First-principles data

compound; symmetry; system; functional; remark; result; experiment
C4H5N3O2; P1; -1% uniaxial strain along [010]; rVV10; doubtful; CBM effective mass 2.48 m_e; -
AlCuCo; P3m1; -; r2SCAN; -; "single-crystal elastic constant C13 82.42 GPa; single-crystal elastic constant C33 276.8 GPa; single-crystal elastic constant C44 69.87 GPa; max. atomic spin moment ms 2.009 μB; Poisson's ratio (Hill) 0.277; longitudinal wave velocity of the polycrystalline aggregate 6.070 km/s"; -
NaHS; P21/m; -; RPA@r²SCAN; doubtful: it includes the strain energy of another functional's geometry; enthalpy of formation -0.9 eV/atom; NaHS (II, R-3m): formation enthalpy -56.5 kcal/mol, or -0.817 eV/atom
MnLi2Cl4; I-42m; +1.6% biaxial strain parallel to (001); HSE06; -; max. atomic spin moment ms 4.291 μB; -
TlAuI4; C2/m; -; r²SCAN+rVV10; -; enthalpy of formation -0.5 eV/atom; -
AlLaP2O6; R-3m; -; LC-ωPBE; -; theoretical lowest direct band-gap energy E_dir 9.753 eV; -
YBa5C6; C2/m; +0.75% axial strain in the [010] direction; PBEsol; -; "d_max from C to its first coordination shell 2.447 Å; mean transverse strain ε_trans -0.341 %"; -
ordered Cd0.375Hg0.25Zn0.375S; P3m1; -1.5% axial strain in the [0001] direction; Stillinger-Weber (force field); -; "energy relative to the unstrained structure 1.685 meV atom⁻¹; longitudinal stress in uniaxial tension (+) or compression (−) -1.576 GPa"; -